Computed values

Formula, Space group, Theory, Real part of the relative permittivity at 633 nm, "Optical dielectric constant (imaginary part, 633 nm)"
Zr4CuC2, Cmcm, r2SCAN, 0.97, 11
FeCo5, P-3m1, r2SCAN, -2.6, 13
IrPdIn2, P4/mmm, r2SCAN, -1.1, 9.0
Mg2Zr2Pt3, R3m, r2SCAN, -1.2, 16
Lu2Mo2C3, C2/m, r2SCAN, 4.9, 15
Pd3CuSb, P2_1/m, r2SCAN, -6.6, 18
ScHfNi2Ga4, Amm2, r2SCAN, 1.1, 22
BaNi2Ge, Pmmn, r2SCAN, -1.7, 15
Y5ZnTe4, I4/m, r²SCAN+rVV10, 1.9, 8.1
NbO2, P2/c, r2SCAN, -1.2, 5.9
V4Mo3Pt, P4/mmm, r2SCAN, -7.1, 31
YPt6In, P4/mmm, r2SCAN, 7.7, 29
Sr2MgRh4Sn3, P-4m2, r2SCAN, -5.4, 15
Pd4Sb, Cmmm, r2SCAN, -5.0, 16
ScMoNi6, Pmm2, r2SCAN, -3.3, 32
Zr6MoZn, I4/mmm, r2SCAN, -5.5, 23
TiTaFe2, P4/mmm, r2SCAN, 4.9, 27
LaNi4In6, I-42m, r2SCAN, 6.4, 32
SrPtZnAl, R3m, r2SCAN, -10, 8.5
Ni9InGa2, P4/mmm, r2SCAN, -13, 24
HfZr6Zn, Pm-3, r2SCAN, -9.0, 24
Mg14NiSn, Amm2, r2SCAN, -30, 19
La2Ni3PdGa4, P-4m2, r2SCAN, -6.4, 17
Mg8Au, I4/mmm, r2SCAN, -32, 16
Ca2Rh4PtB4, Fmmm, r2SCAN, -4.0, 20
Zr6AgAs2, P-62m, r2SCAN, 0.95, 24
SrIrCu2, R3m, r2SCAN, 0.86, 15
CuAgAuGa, F-43m, r2SCAN, -11, 2.3
CaCuAuSi2, I-4m2, r2SCAN, 1.2, 7.6
Zr12InSn3, P4/mmm, r2SCAN, -2.3, 16
Ir2Sn3, C2/c, r2SCAN, 9.4, 16
RhAu2In2Bi2, C2/m, r2SCAN, -4.5, 25